Calculated properties

formula	space group	method	calculated minimum direct band gap [eV]
CaO2	Pna21	hybrid DFT (HSE06)	5.935